Formula & Symmetry & Theory & CIELAB lightness L* & CIE a* & b* & Colour coordinate C* (CIELAB) \\
\hline
intermetallic ZrCo$_{4}$Zn & No. 216 & r²SCAN & 80 & 1 & 3 & 3 \\
intermetallic CrRuIr$_{2}$ & No. 123 & r²SCAN & 85 & -1 & -2 & 2 \\
La$_{4}$As$_{3}$O$_{4}$ & No. 38 & r²SCAN & 56 & 6 & -4 & 7 \\
Ca$_{3}$PtIn$_{3}$Si$_{2}$ (calcium platinum indium silicide) & No. 189 & r²SCAN & 79 & -1 & -2 & 2 \\
V$_{6}$NiSi (vanadium nickel silicide) & No. 200 & r²SCAN & 85 & 1 & 4 & 4 \\
intermetallic Y$_{5}$HfRh$_{6}$ & No. 71 & r²SCAN & 72 & 5 & 14 & 15 \\
intermetallic Ca$_{3}$Au$_{4}$Sn$_{2}$ & No. 12 & r²SCAN & 78 & -1 & -1 & 2 \\
Sc$_{4}$GeTeSe$_{2}$ & No. 10 & r²SCAN & 67 & 0.00 & 7 & 7 \\
intermetallic MoNi$_{2}$Pd & No. 123 & r²SCAN & 84 & 0.00 & -1 & 1 \\
Ca2MgNi2 & Immm & r²SCAN & 81 & -1 & 0.00 & 1 \\
C15 Laves phase BaPd$_{2}$ & - & r²SCAN & 77 & 0.00 & 5 & 5 \\
CaHfTiPt2 & I-4m2 & r²SCAN & 73 & -4 & 7 & 8 \\
intermetallic HfNiAl$_{2}$ & No. 123 & r²SCAN & 77 & 0.00 & 5 & 5 \\
intermetallic Y$_{3}$CuAl$_{3}$Sn$_{2}$ & No. 189 & r²SCAN & 79 & 1 & 2 & 2 \\
intermetallic La$_{2}$NiGa$_{8}$ & No. 123 & r²SCAN & 86 & -2 & 2 & 3 \\
intermetallic Mg$_{3}$In$_{4}$Bi$_{5}$ & No. 12 & r²SCAN+rVV10 & 85 & -1 & -1 & 1 \\